First-principles data

- CuAu-ordered Ga0.5In0.5Sb (P-4m2): PBE+D3(BJ) volume 31.6 Å³ per atom
- Fe4Co3Ni (Cmmm), -1.5% uniaxial strain along [010]: MEAM (force field) volume 11.6 Å³ per atom